First-principles data

A neutral Ti-on-Bi antisite defect (Ti_Bi) in BiSe2Ti in P-6m2 (36-atom cell, from the pure elements) was studied in SevenNet-l3i5 (machine-learned potential), where its formation energy equals -0.21 eV.
A neutral In-on-Ga antisite defect (In_Ga) in As3Ga2In4P3 in P-4m2 (24-atom cell, from the pure elements) was studied in DFT (LDA) (remark: doubtful: it includes the strain energy of another functional's geometry), where its formation energy equals 0.12 eV.
A neutral Na interstitial (Na_i) in AsNa2Tl in P21/m (32-atom cell, from the pure elements) was studied in DFT-r2SCAN (remark: doubtful: the cells may differ in a second way, such as a distortion that only some of them made, so their differences needn't come from the stated change), where its formation energy equals 0.62 eV.
A neutral Zn-on-Mg antisite defect (Zn_Mg) (12-fold site) in Mg2ScZn in P4mm (32-atom cell, from the pure elements) was studied in MS-PBEl (remark: doubtful: it includes the strain energy of another functional's geometry), where its formation energy equals -0.21 eV.
A neutral Sc-on-Y antisite defect (Sc_Y) in LaO6Sc2Y in Pmn21 (40-atom cell, from the pure elements) was studied in DFT-PBEsol, where its formation energy equals 0.78 eV.
Within DFT-r2SCAN, a neutral As-on-Pd antisite defect (As_Pd) (12-fold site) in AsPd5Pt in P4/mmm (28-atom cell, from the pure elements) is found to have a formation energy of 0.15 eV.
A neutral vacancy on the N sublattice (V_N) in famatinite-type Ga3InN4 (32-atom cell, from the pure elements) was studied in r2SCAN+rVV10+SOC (remark: doubtful: it includes the strain energy of another functional's geometry), where its formation energy equals 3.29 eV.
A neutral La-on-Ni antisite defect (La_Ni) (6-fold site) in B2LaNi8Zr in P6/mmm (36-atom cell, from the pure elements) was studied in rev-vdW-DF2 (remark: doubtful: it includes the strain energy of another functional's geometry), where its formation energy equals 1.62 eV.
Within DFT-r2SCAN, neutral interstitial H (H_i) in Co3Si2Zr in C2/m (36-atom cell, from the pure elements) is found to have a formation energy of -0.04 eV.
A neutral Nb-on-Rh antisite defect (Nb_Rh) (site 1 of 4) in Nb3Rh7 in P-1 (30-atom cell, Nb-rich) was studied in DFT-PBEsol, where its formation energy equals 0.36 eV.
A neutral Cd vacancy in CsCuCdSe2 in C2/m (30-atom cell, from the pure elements) was studied in DFT-HSE06 (remark: doubtful: it includes the strain energy of another functional's geometry), where its formation energy equals 2.29 eV.
A neutral Pt vacancy (site 4 of 4) in ZrTi2Pt9 in P4/mmm (24-atom cell, from the pure elements) was studied in SevenNet-l3i5 (machine-learned potential), where its formation energy equals 1.73 eV.
A neutral Au-on-vanadium antisite defect (Au_V) in AuCHf2V in P4/mmm (30-atom cell, from the pure elements) was studied in DFT-r2SCAN, where its formation energy equals 1.72 eV.
A neutral Ga-on-Zr antisite defect (Ga_Zr) (site 1 of 2) in AlGaZr6 in P-6m2 (48-atom cell, from the pure elements) was studied in SG4 (remark: doubtful: it includes the strain energy of another functional's geometry), where its formation energy equals -0.22 eV.
Within DFT-HSE06, a neutral P interstitial (P_i) in AsNb6P7Ta2 in Amm2 (32-atom cell, from the pure elements) (remark: doubtful: it includes the strain energy of another functional's geometry) is found to have a formation energy of 3.01 eV.
A neutral S vacancy (site 7 of 7) in CdZn7S7Se in Pm (32-atom cell, from the pure elements) was studied in r2SCAN+rVV10, where its formation energy equals 4.08 eV.